[GGA-PBEsol] orthorhombic Ge2MoSi4Ta2 in C222: density of states within about 0.2 eV of the Fermi level = 0.257 states/eV per atom
[rev-vdW-DF2] monoclinic MnPdS3Se in Cm, uniaxial [010] strain of +0.8%: magnetic moment = 0.44 μB per atom
[rMS-RPBEl] monoclinic HfNbS8Sn2 in C2/m: formation energy = -0.69 eV per atom
[PET-OMat-S+D3(BJ) (machine-learned potential)] rhombohedral CH6BF4N3 in R3m (remark: without LO-TO splitting): highest zone-center phonon = 3535 cm⁻¹
[r²SCAN] rhombohedral S2Ta in R-3m, at 4 GPa: density of states within about 0.2 eV of the Fermi level = 0.471 states/eV per atom, mean Fermi velocity = 5.612 10⁵ m/s
[r2SCAN50] monoclinic SeSnTeTl2 in P21/m, at the lattice parameters of K2SnSeTe: refractive index at 589 nm = 3.014, extinction coefficient at 589 nm = 0.000, refractive index at 193 nm = 1.605, extinction coefficient at 193 nm = 2.379
[r²SCAN] tetragonal Br2FHSr2 in P-4m2: formation energy = -2.56 eV per atom
[PET-MAD-S 1.6 (machine-learned potential)] rhombohedral Ag2CuInLa4 in R-3m: volume = 27.1 Å³ per atom